Crystal & Symmetry & Case & Functional & Result \\
\hline
GeNi₂Pt₂Si₃ & No. 6 & under uniaxial strain of +1.2% in the [001] direction & DFT (PBE) & maximum first-shell Ni–neighbour separation r_max 2.936 Å; average strain perpendicular to the loading direction -0.376 % \\
AlAs₂GaIn₂P₂ & No. 6 & - & GW (G₀W₀@PBE) & theoretical minimum direct band gap 1.049 eV \\
LiAg3 & I4/mmm & +0.5% biaxial strain in the (001) plane & DFT (PBEsol) & average DOS within approximately ±0.2 eV of the Fermi level 0.290 states/eV per atom; average electron speed at the Fermi level 10.81 10⁵ m/s; strain energy 0.210 meV/atom; average in-plane stress (tensile positive) 0.426 GPa \\
CN₂NbW₂ & No. 156 & P = 2 GPa & DFT (PBEsol) & theoretical energy band gap 0.00 eV \\